Computed values

monoclinic NH4GdP4O12 (space group C2/c) by r²SCAN => 4f-projected electron count per Gd site in the occupied bands 7.0, occupied Gd 4f band center relative to the valence band maximum -2.01 eV, 3p-projected electron count per P site in the occupied bands 1.1, occupied P 3p band center relative to the valence band maximum -5.71 eV, 2p-projected electron count per O site in the occupied bands 5.0, occupied O 2p band center relative to the valence band maximum -2.80 eV